DFT-r2SCAN run on Cs4 Cu1 O2 Rb1 Te1 in P4/mmm, #123, +1.12% shear strain between [110] and [001] (remark: without LO-TO splitting) finished: highest-frequency Γ mode without LO–TO splitting = 609 cm⁻¹